First-principles data

tungsten thiotetrachloride (I4) was studied in r²SCAN+D4, where its calculated density equals 3.56 g cm⁻³ and its energy relative to competing phases equals 17 meV/atom. In the lab, WSCl4 (P-1) shows a density of 3.76 g/cm³ (single crystal, X-ray density, X-ray diffraction).